Calculated properties

formula & space group & system & theory & remark & E$_{f}$ [eV/atom] \\
\hline
ordered In$_{0.75}$Ga$_{0.25}$H$_{3}$ & R-3m & - & DFT-LDA & - & 0.2 \\
Sn$_{6}$BiAs$_{3}$ & R-3m & - & PET-OMat-S (machine-learned potential) & - & 0.2 \\
Mo$_{2}$GeC & P3m1 & - & SevenNet-l3i5 (machine-learned potential) & doubtful: it relaxed to a cell whose proportions differ from the given one's by over 8% & 0.4 \\
RhCu & P-6m2 & - & DFT (PBE) & - & 0.1 \\
ordered Zr$_{0.75}$Ti$_{0.25}$Si & Pm & - & SevenNet-0 (machine-learned potential) & - & -0.9 \\
ordered Hf$_{0.5}$Zr$_{0.5}$Si$_{0.5}$Ge$_{0.5}$Te$_{4}$ & - & sheet & PET-OMat-S (machine-learned potential) & - & -0.5 \\
AgNaCl2 & R-3m & - & rSCAN & doubtful: it includes the strain energy of another functional's geometry & -1.3 \\
HfTaN$_{2}$ & P-3m1 & - & DFT (PBEsol) & - & -1.3 \\
SnGeTiSiO$_{8}$ & Imm2 & - & DFT (PBE) & doubtful: it includes the strain energy of another functional's geometry & -2.0 \\
Na3Fe3TeO8 & C2/m & - & PBE+U & - & -1.8 \\
Nb$_{3}$Co$_{8}$Al & R3m & - & DFT (PBE) & - & -0.2 \\
ordered Sn$_{0.125}$Ge$_{0.875}$ & Pmm2 & - & MACE-MPA-0 (machine-learned potential) & - & 0.0 \\